* Al$_{4}$NP$_{2}$As (P$\bar{4}$m2): HSE06 mean electron effective mass 0.23 m_e
* In$_{2}$Al$_{4}$P$_{3}$Sb$_{3}$ (P3m1): HSE06 mean electron effective mass 0.13 m_e
* TlGeI$_{3}$ (R$\bar{3}$): HSE06 (remark: doubtful) mean electron effective mass 0.73 m_e
* ordered ScOI$_{0.5}$Br$_{0.5}$ (C2/m): N12 (remark: doubtful) mean electron effective mass 2.39 m_e